Compound & Space group & Method & Remark & Result \\
\hline
CrFeB3 & Cmcm & r2SCAN & - & cell volume per atom 7.8 Å³ per atom \\
Na2ZnSiO4 & Pc & r2SCAN & - & bulk modulus B 85 GPa \\
Y4CoCr3O12 & P-1 & HSE06 & - & calculated energy band gap 3.16 eV \\
CoRuRh2 & P4/mmm & r2SCAN & - & interband contribution to ε2 at 3 eV 19; interband contribution to ε2 at 5 eV 4.9 \\
BaCu2Sb3 & I4/mmm & r²SCAN+rVV10 & - & cell volume per atom 24.6 Å³ per atom \\
Sr3US7 & Imm2 & r²SCAN+rVV10 & - & U-projected spin moment magnitude from a calculation with spin-orbit coupling 1.71 Bohr magnetons; total spin magnetic moment with spin-orbit coupling 1.87 μB per formula unit \\
BaRh2Si & Pmmn & r2SCAN & - & ħω_p 3.23 eV; rms Fermi velocity ⟨v_F²⟩^(1/2) 5.08 ×10⁵ m/s; figure of merit ρ0λ 24.9 ×10⁻¹⁶ Ω m²; minimum unscreened plasma frequency 2.03 eV; maximum plasma frequency 3.70 eV; electrical resistivity times electron mean free path (ρ·λ) for transport along the best axis 18.7 ×10⁻¹⁶ Ω m² \\
Sc12Co6Zn & Im-3 & r2SCAN & metallic, and in good metals electrons carry most of the heat & Pugh's ductility index (B/G) 2.25; longitudinal wave velocity 5.09 km/s; transverse speed of sound 2.69 km/s; average sound velocity 3.01 km/s; ΘD 337 K; minimum lattice thermal conductivity 0.82 W/m·K \\
Ba2Pd3AuGa4 & P-4m2 & r2SCAN & - & width of the hyperbolic region 0.00 eV; average interband ε₂ between 800 and 2500 nm 42 \\
Y4Sb2AsSe & P2/m & r²SCAN+rVV10 & - & formation enthalpy -1.69 eV/atom \\
AuAsS4 & P-1 & r²SCAN+rVV10 & - & n-type DOS effective mass 2.2 m0; conduction band effective density of states Nc at room temperature 8.1e+19 per cm³; CB1–CB2 separation 0.30 eV; effective hole mass 1.5 m0; density-of-states mass md* for holes 1.4 m0; Nv at room temperature 4.4e+19 per cm³ \\
V3SI3Br4 & Cm & r²SCAN+U+rVV10 & - & cell volume per atom 28.4 Å³ per atom \\
ScHf2Zr3 & P-62m & r2SCAN & - & NN Hf–Zr separation 3.15 Å; NN Sc–Zr separation 3.18 Å \\
TiTaP2 & P-3m1 & r2SCAN & - & ħω_p 4.24 eV; rms Fermi velocity ⟨v_F²⟩^(1/2) 4.04 ×10⁵ m/s; figure of merit ρ0λ 11.4 ×10⁻¹⁶ Ω m²; minimum unscreened plasma frequency 4.04 eV; maximum plasma frequency 4.62 eV; electrical resistivity times electron mean free path (ρ·λ) for transport along the best axis 9.42 ×10⁻¹⁶ Ω m² \\
V2NiRh & P4/mmm & r2SCAN & - & G 93.0 GPa; elastic modulus 247 GPa; Poisson's ratio 0.33; mass density 8.75 g/cm³; incompressibility K 239 GPa; universal anisotropy index A^U 2.1 \\
Zr3Ti2Al4 & C2/m & r2SCAN & - & Zr 4d projected DOS at the Fermi level (states/eV per Zr atom) 0.54; Ti 3d projected DOS at the Fermi level (states/eV per Ti atom) 1.07; Al 3p projected DOS at the Fermi level (states/eV per Al atom) 0.15 \\
Ruddlesden-Popper K3Ni2F7 & - & r²SCAN+U & - & mean combined spin moment of each Ni atom and the polarization it induces 2 Bohr magnetons \\
C19H12F6O & Pc & r²SCAN+rVV10 & - & 2p orbital population per C atom (occupied states) 2.7; C 2p-band center vs. VBM (occupied states) -5.09 eV; 1s orbital population per H atom (occupied states) 0.7; H 1s-band center vs. VBM (occupied states) -5.80 eV; 2p orbital population per O atom (occupied states) 4.6; O 2p-band center vs. VBM (occupied states) -2.79 eV \\
AlSnAsO6 & P-31c & r²SCAN with spin–orbit coupling & - & spin splitting of the valence band 0.00 meV; VB spin-splitting coefficient α 0.00 eV Å; spin splitting ΔCB 0.00 meV; spin-splitting coefficient α for conduction electrons 0.00 eV Å \\
NpSeBr9 & P21/m & r²SCAN+rVV10 & - & Np-projected spin moment magnitude from a calculation with spin-orbit coupling 2.15 Bohr magnetons; total spin magnetic moment with spin-orbit coupling 1.91 μB per formula unit \\
BaAuSb3 & P21/m & r²SCAN+rVV10 & metallic, and in good metals electrons carry most of the heat & Pugh's ductility index (B/G) 2.81; longitudinal wave velocity 3.10 km/s; transverse speed of sound 1.52 km/s; average sound velocity 1.71 km/s; ΘD 165 K; minimum lattice thermal conductivity 0.36 W/m·K \\
Y6Ge2As3Se & C2/m & r2SCAN & - & electronic density of states at the Fermi level N(EF) 0.29 per eV per atom \\
Li2HgBr4 & I-4 & HSE06 & - & calculated direct band gap 3.60 eV; calculated fundamental gap including spin–orbit effects 3.43 eV; calculated Eg^dir (with SOC) 3.43 eV \\
Sr3V(BO3)3 & R-3 & r²SCAN+U & - & NN B–O separation 1.36 Å; NN V–O separation 2.01 Å; NN Sr–O separation 2.52 Å \\